Calculated properties

ordered TiSi0.5Ge0.5 in #12, Ti(Ge)^0 center, under +2.4% of biaxial strain in the (001) plane (on the ordered crystal's own axes), 36-atom cell, from the pure elements; r²SCAN; formation energy -0.7 eV
As1 Li1 Mn1 in #129, Vac(Li)^0 center, 24-atom cell, from the pure elements; PET-OMat-S (machine-learned potential); formation energy 0.8 eV
rock-salt HfN, Vac(N)^0 center, 32-atom cell, N-rich; LDA; formation energy 4.1 eV
ordered Na0.5Li0.5Ta0.5Nb0.5O3 in #146, Vac(Ta)^0 center, 40-atom cell, from the pure elements; r²SCAN; formation energy 18.0 eV
InAl4P3As2 in R3m, neutral Al-on-P antisite (next to 3 Al and 1 In), 40-atom cell, from the pure elements; AM05 (remark: doubtful: it includes the strain energy of another functional's geometry); formation energy 3.6 eV
Al4PAsSb2 in R3m, neutral Al vacancy (next to 1 As and 3 Sb), 32-atom cell, from the pure elements; MACE-MPA-0 (machine-learned potential); formation energy 1.7 eV
δ3-MoN, N(i)^0 center, 32-atom cell, Mo-rich; PET-MAD-S 1.6 (machine-learned potential); formation energy 7.9 eV
Ge5 Si2 in #2, Vac(Si)^0 center (next to 3 Ge and 1 Si), 28-atom cell, Ge-rich; LDA (remark: doubtful: it includes the strain energy of another functional's geometry); formation energy 2.8 eV
rock-salt PbSe in Fm-3m, neutral Pb-on-Se antisite, 32-atom cell, Se-rich; PET-OMat-S (machine-learned potential); formation energy 3.7 eV
Ga1 Ge2 Sb1 Te5 in #156, Te(Ga)^0 center, 36-atom cell, from the pure elements; LDA (remark: doubtful: it includes the strain energy of another functional's geometry); formation energy 0.5 eV
ordered Si2.5Ge0.5C2 in #8, Ge(C)^0 center (site 3 of 4), 30-atom cell, from the pure elements; PET-MAD-S 1.6 (machine-learned potential); formation energy 3.4 eV
MgZn2O3 in P3m1, neutral O vacancy (site 2 of 6), 36-atom cell, from the pure elements; PBEsol; formation energy 4.4 eV
Ge2 In2 O7 in #227, Cu(i)^0 center, 44-atom cell, from the pure elements; r²SCAN; formation energy 4.5 eV
InAlO3 in C2/m, neutral Al vacancy, 30-atom cell, from the pure elements; PBE; formation energy 12.0 eV
Zn1 Zr2 in #139, N(i)^0 center, 27-atom cell, Zn-rich; r²SCAN+rVV10 (remark: doubtful: it includes the strain energy of another functional's geometry); formation energy -3.3 eV
Ga1 In1 O3 in #8, Cu(i)^0 center, 30-atom cell, from the pure elements; r²SCAN; formation energy 2.8 eV